formula; symmetry; functional; remark; formation energy per atom [eV atom⁻¹]
In3GaSe3S; P3m1, No. 156; r2SCAN+D3(BJ); -; -0.67
BiSbSeTe2; Cm, No. 8; r2SCAN+rVV10; doubtful: it includes the strain energy of another functional's geometry; -0.23
MgCd3Zn4O8; Cm, No. 8; PBEsol; -; -1.43
BaCaZr2O6; Pm, No. 6; MACE-MPA-0 (machine-learned potential); -; -3.33
CsRbOs4O12; I-4m2, No. 119; r²SCAN; doubtful: it includes the strain energy of another functional's geometry; -1.34
Ru2CuAl6; C2/m, No. 12; optB86b-vdW; doubtful: it includes the strain energy of another functional's geometry; -0.46
Ba2NiB6O12; R-3, No. 148; PBEsol; -; -2.48
Ta3Cr3Ga2; Pmm2, No. 25; PBE; -; 0.03
MnNiZnSn; P4mm, No. 99; PBE; -; 0.04
AlGaO3; R3c, No. 161; SevenNet-0 (machine-learned potential); -; -2.45
RbAgO; P4/nmm, No. 129; MACE-MPA-0 (machine-learned potential); -; -0.40
Sn3ZnS2Se2; I4/mmm, No. 139; PET-MAD-S 1.6 (machine-learned potential); -; -0.40